First-principles data

compound	space group	case	theory	remark	net magnetic moment μ [Bohr magnetons per atom]
B2 plutonium monosulfide	-	-	r2SCAN meta-GGA	-	2.99
V2FeCo intermetallic	P4/mmm	at the lattice parameters of Ti2FeCo	SCAN	-	0.63
iron iridium nitride (Fe3IrN)	Pm-3m	-	DFT (PBEsol)	-	1.44
CrPt6Pb	P4/mmm	-	OFR2	-	0.37
Hf6MnAsP	P-6	collinear AFM, moments changing sign from one (0001) plane to the next	DFT (PBEsol)	doubtful	0.00
barium scandium cobalt oxide (Ba3ScCo2O9)	P-3m1	-	r2SCAN meta-GGA	-	0.46
manganese iridium oxide (MnIr3O8)	R-3m	-1% [11-20] uniaxial strain	rev-vdW-DF2	-	0.20
iron digermanide	P4/mmm	collinear AFM, moments changing sign from one (001) plane to the next	r2SCAN meta-GGA	-	0.00
Nb4CrFe3 intermetallic	P4/mmm	-	DFT (PBEsol)	-	0.27
CsMnOSe	P4/nmm	on the lattice of TlMnOSe	PBEsol+U+SOC	-	1.00
chromium palladium telluride (Cr2PdTe6)	P-31m	under 2 GPa pressure	OFR2	-	0.57
ReAu3Cu intermetallic	C2/c	(100)-plane biaxial strain: -3%	HSE12s	doubtful: the cells may differ in a second way, such as a distortion that only some of them made, so their differences needn't come from the stated change	0.54
SrFeBi2O6	R3	-	r2SCAN meta-GGA	-	0.40
Mn7Ni intermetallic	Pmmm	ε_biax = +4.5% in the (001) plane, all other strains zero	r2SCAN meta-GGA	doubtful: the cells may be in different spin or electronic states, so their differences needn't come from the stated change	1.39
potassium bismuth ruthenium oxide (K2BiRuO6)	Fm-3m	-	DFT-LDA	-	0.00
1T-vanadium ditelluride	P-3m1	spin-polarized, FM	rev-vdW-DF2	-	0.25
Y3Ni2MnAl3 intermetallic	P-62m	(0001)-plane biaxial strain: -1.5%	PBEsol+SOC	-	0.34
RuNiF6	R-3	on the lattice of FeNiF6	HSE06 hybrid DFT	-	0.50
VPtSe2Te2	P3m1	-	PBEsol+SOC	-	0.23
BaPbScTiO6	F-43m	-	HSE06 hybrid DFT	-	0.10
FePd2Co2Pt4 intermetallic	Cm	at the lattice parameters of FeCu2Co2Pt4	BEEF-vdW	-	0.94
FeCoPd4Ni10	C2/m	+1% uniaxial strain along [010]	HSE03	-	0.92
thorium chromium germanide (ThCr2Ge2)	I4/mmm	under 7.5 GPa pressure	r2SCAN+rVV10	-	0.00
WNiCoCu intermetallic	F-43m	at the lattice parameters of WRhCoCu	WC	doubtful	0.33